LDA gives ordered Hf$_{1.5}$Ti$_{1.5}$Fe$_{2}$Ni (space group I4/mmm) a density of electronic states g(E) within roughly 0.4 eV on either side of the Fermi level of 0.904 states/eV per atom. LDA predicts that Pd$_{6}$Cu$_{2}$AuZn$_{3}$ (space group Cmmm) has a density of electronic states g(E) within roughly 0.4 eV on either side of the Fermi level of 0.268 states/eV per atom. optB86b-vdW predicts that NbMoRuNi (space group P-1) has a density of electronic states g(E) within roughly 0.4 eV on either side of the Fermi level of 0.817 states/eV per atom. TPSS gives Ba$_{2}$NbSnO$_{6}$ (space group Fm-3m) a density of electronic states g(E) within roughly 0.4 eV on either side of the Fermi level of 0.196 states/eV per atom. r2SCAN+rVV10 gives AuAg (space group Pmma) a density of electronic states g(E) within roughly 0.4 eV on either side of the Fermi level of 0.273 states/eV per atom. r2SCAN gives CuFeS2 (space group C2) a density of electronic states g(E) within roughly 0.4 eV on either side of the Fermi level of 0.817 states/eV per atom. HSE12s+SOC gives Ti$_{4}$TaWAl$_{6}$ (space group C2/m) a density of electronic states g(E) within roughly 0.4 eV on either side of the Fermi level of 0.505 states/eV per atom and a mixing enthalpy with respect to Cmmm Ti$_{2}$TaAl$_{3}$ and Cmmm Ti$_{2}$WAl$_{3}$ of 7.411 meV/atom. LDA predicts that Y$_{2}$ScPt$_{6}$Pd$_{3}$ (space group C2/m) (biaxially strained by +1.5% in the (010) plane, cell otherwise fixed) has a density of electronic states g(E) within roughly 0.4 eV on either side of the Fermi level of 0.717 states/eV per atom.